Computed values

* calcium hexafluoroplatinate (P-31c): r²SCAN shifted to the HSE06 gap zero-frequency electronic refractive index 1.59, clamped-ion dielectric permittivity ε(∞) 2.51, refractive index at 589 nm 1.60, birefringence in the long-wavelength limit 0.019, double refraction for 589 nm light 0.020, Abbe number 51
* AgZnAl2 (C2/m): DFT (r2SCAN) DOS at E_F 0.29 per eV per atom
* Nb12Au3Al (Pmmm): DFT (r2SCAN) number of 4d electrons per niobium atom in filled states 4.3, Nb 4d-band center vs. E_F (occupied states) -2.00 eV, number of 5d electrons per gold atom in filled states 9.4, Au 5d-band center vs. E_F (occupied states) -5.74 eV, number of 3p electrons per aluminum atom in filled states 2.2, Al 3p-band center vs. E_F (occupied states) -2.69 eV
* RhGa2Al6 (P-62m): DFT (r2SCAN) absorption cross section per unit volume of a small sphere in water from 400 to 700 nm 7.2 μm²/μm³, absorption cross section per unit volume of a small sphere in water from 700 to 1350 nm 3.1 μm²/μm³
* CaCuZn (C2/m): DFT (r2SCAN) spectral width of the hyperbolic regime 0.00 eV, avg. Im ε_inter for λ from 800 to 2500 nm 36
* potassium stannate (Pnma): DFT (r2SCAN) number of 3p electrons per potassium atom in filled states 6.0, normalized first moment of the occupied K 3p projected density of states about the VBM -12.01 eV, number of 5s electrons per tin atom in filled states 0.7, normalized first moment of the occupied Sn 5s projected density of states about the VBM -5.50 eV, number of 5p electrons per tin atom in filled states 1.0, normalized first moment of the occupied Sn 5p projected density of states about the VBM -2.78 eV
* KEu(NH2)3 (P21/c): hybrid DFT (HSE06) calculated smallest direct gap 0.71 eV
* Ca2NiTe4O10Cl2 (P-1): r²SCAN+U C24 9.3 GPa, C25 2.2 GPa, C26 3.5 GPa, C34 2.0 GPa, C35 3.0 GPa, C36 2.1 GPa